Computed values

## HfNb₂WN₄ (P6̄m2), neutral native nitrogen interstitial (Nᵢ), 32-atom cell
SOGGA11 results
mean density of states in a window of roughly ±0.4 eV centred on EF: 0.316 states/eV per atom

## HfPtPb, (110) film, about 11 Å thick, with Sn for the outermost Pb
r²SCAN results
mean density of states in a window of roughly ±0.2 eV centred on EF: 0.380 states/eV per atom